We ran DFT (r2SCAN) on a v(Ag) (q = 0) center (10-fold site) in Sn2ZnAg6 in Immm (vs. pure elements, 27 atoms/cell) and found that its formation enthalpy is 0.63 eV.